Computed values

| compound | system | functional | remark | partial charge of the reacting Ta atom at the transition state from Bader analysis [e] | partial charge of the reacting Ru atom at the transition state from Bader analysis [e] | partial charge of the reacting C atom at the transition state from Bader analysis [e] |
|---|---|---|---|---|---|---|
| bare cubic TaN(100), distorted | reaction Ru(dmbd)(CO)3 → Ru(dmbd)(CO)2* + CO* (Ru(dmbd)(CO)3 = tricarbonyl(2,3-dimethylbutadiene)ruthenium), 1.54 nm² cell | r²SCAN+rVV10 | a structure isn't fully relaxed; an unconfirmed saddle; the ideal slab's distortion is peculiar to this cell | 2.09 | 0.69 | 0.51 |